Calculated properties

Within PBEsol, U2Pt2Sn [P4/mbm] is found to have a formation energy of -0.45 eV/atom.
Within Stillinger-Weber (force field), ordered Cd0.375Zn0.625Te [R3m] is found to have a volume of 30.3 Å³/atom.
ordered PbS0.4Se0.2Te0.4 [I4mm] (at 2 GPa) was studied in evGW0@PBEsol, where its computed band gap equals 0.55 eV.
SrGaSiH [P3m1] (-2.4% biaxial strain in the (10-10) plane) was studied in HSE06 (remark: doubtful), where its hole mass (harmonic mean over directions) equals 0.770 m_e.
Within r²SCAN+rVV10, CrNiF6 [R-3] (-3% biaxial strain in the (0001) plane) is found to have a magnetic moment of 0.00 μB/atom.
Si4CSn3 [Pmm2] (+2% biaxial strain in the (001) plane, other dimensions held) was studied in PBEsol, where its density of states within about 0.2 eV of the Fermi level equals 0.209 states/eV per atom, its energy relative to the unstrained cell equals 7.894 meV/atom and its mean in-plane stress, positive in tension equals 2.956 GPa.
Within r2SCAN, MnPt2Co3 [C2/m] (+1.5% uniaxial strain along [010]) (remark: doubtful) is found to have a volume of 13.3 Å³/atom.
AlB3As4 [R3m] was studied in HSE06, where its computed band gap equals 0.68 eV.